Computed values

Crystal, Space group, Functional, Result
orthorhombic AlInAsBi, "Pmm2, #25", PET-MAD-S 1.6 (machine-learned potential), ΔE_f -0.2 eV per atom
hexagonal HfAuZn, "P6̄m2, #187", PBEsol, V/N 17 Å³/atom